Calculated properties

RPBE//rev-vdW-DF2 predicts that the H-elimination step cyclo[CH(CH2CH3)CH2CH2CH2CH2]* → cyclo[C(CH2CH3)CH2CH2CH2CH2]* + H* on a CoAl(110) slab with Al/Co termination has a transition-state energy referenced to the vapor-phase reactant of 1.77 eV. optB88-vdW//rev-vdW-DF2 predicts that BH3* dissociation to BH2* + H* on O/Mo(110) with 10.7 O atoms/nm² (surface cell area 1.12 nm²) (remark: the same calculation in rev-vdW-DF2 missed its lab check on clean surfaces' barriers; the layer has a lower arrangement that the search missed; the barrier may be far too high, as the path may not begin at the reactant's lowest pose; the layer rearranges into a higher form than its reference, and a lower one may exist; the barrier may be too low, as DFT didn't follow the whole path; any barrier to entering the layer is left out) has a transition-state energy referenced to the vapor-phase reactant of -1.10 eV. RPBE//rev-vdW-DF2 predicts that the ligand dissociation step Al(CH3CH(CH3)O)(CH3)2_ads → Al(CH3)2_ads + CH3CH(CH3)O_ads on the Al-terminated Al3Ti(110) slab (remark: only an estimate, as no saddle converged; a reactant or product has no intact minimum) has a transition-state energy referenced to the vapor-phase reactant of -0.15 eV. r2SCAN+rVV10//rev-vdW-DF2 predicts that the reaction Ru(acac)2(CO)2* → Ru(CH3C(O)CHC(CH2)O)(acac)(CO)2* + H* on Ru(0001) precovered with 13.2 Al per nm² (1.59 nm² cell, acac: acetylacetonate) (remark: the same calculation in rev-vdW-DF2 missed its lab check on clean surfaces' barriers; the surface itself rearranges; the search may have missed a lower arrangement of the layer) has a transition-state energy referenced to the vapor-phase reactant of -2.59 eV. optB88-vdW//rev-vdW-DF2 gives the reaction Al(Me-amd)Cl2* → AlCl2* + Me-amd* on Al/Sc-terminated Al3Sc(111) (Me-amd: N,N'-dimethylacetamidinate) (remark: the same calculation in rev-vdW-DF2 missed its lab check) a transition-state energy referenced to the vapor-phase reactant of -1.21 eV. r2SCAN+rVV10//rev-vdW-DF2 predicts that AlH2Cl* dissociation to AlH2* + Cl* at the (111) surface of iridium (remark: the same calculation in rev-vdW-DF2 missed its lab check; the barrier may be far too high, as the path may not begin at the reactant's lowest pose) has a transition-state energy referenced to the vapor-phase reactant of -3.29 eV. rev-vdW-DF2 predicts that the reaction AlH2Cl* → AlH2* + Cl* on Al/Ir-terminated IrAl(110) (remark: this method missed its lab check) has a transition-state energy referenced to the vapor-phase reactant of -2.76 eV. RPBE//rev-vdW-DF2 gives the reaction C2H6* → C2H5* + H* on Rh(211) a transition-state energy referenced to the vapor-phase reactant of 0.87 eV. rev-vdW-DF2 predicts that the reaction HCl* → Cl* + H* on Si-terminated C54-TiSi2(111) precovered with 7.3 Cl per nm² (surface cell area 1.36 nm²) (remark: this method missed its lab check on clean surfaces' barriers; the layer has a lower arrangement that the search missed; the surface itself rearranges; counts from the reactant's rearranged layer; the top may be too high, as its layer is in a higher form than the reactant's; may include a further rebuilding of the surface) has a transition-state energy referenced to the vapor-phase reactant of 0.02 eV and a coverage-induced shift of the transition-state energy from its clean-surface value, both relative to the gas phase of 0.16 eV. RPBE//rev-vdW-DF2 predicts that *SiHI3 → *SiHI2 + *I on CoSi2(111) (Si-terminated) has a transition-state energy referenced to the vapor-phase reactant of 0.91 eV. rev-vdW-DF2 gives the reaction Al(dmap)I2* → AlI2* + dmap* on Al/Ni-terminated NiAl(110) (dmap: 1-dimethylamino-2-propoxide) (remark: this method missed its lab check; the barrier may be far too high, as the path may not begin at the reactant's lowest pose; DFT didn't follow the whole path) a transition-state energy referenced to the vapor-phase reactant of -0.71 eV. RPBE//rev-vdW-DF2 predicts that the elementary step SiF3CH3* → CH3* + SiF3* on NiSi(111) with mixed Ni/Si termination has a transition-state energy referenced to the vapor-phase reactant of 2.01 eV. RPBE//rev-vdW-DF2 predicts that the reaction SiH2Br2* → SiHBr2* + H* on Si-terminated tetragonal WSi2(112) has a transition-state energy referenced to the vapor-phase reactant of 0.87 eV. RPBE//rev-vdW-DF2 gives the reaction Cu(dmap)2* → Cu(CH3N(CH3)CH2C(CH3)O)(dmap)* + H* on Al-terminated θ-CuAl2(001) precovered with 15.9 Al per nm² (1.83 nm² cell, dmap: 1-dimethylamino-2-propoxide) a transition-state energy referenced to the vapor-phase reactant of -1.09 eV and a coverage-induced shift of the transition-state energy from its clean-surface value, both relative to the gas phase of 0.21 eV. r2SCAN+rVV10//rev-vdW-DF2 predicts that the reaction Si2H6* → 2 SiH3* on Si-terminated ZrSi2(021) (axes c < a < b) (remark: the same calculation in rev-vdW-DF2 missed its lab check; DFT didn't follow the whole path) has a transition-state energy referenced to the vapor-phase reactant of -0.42 eV.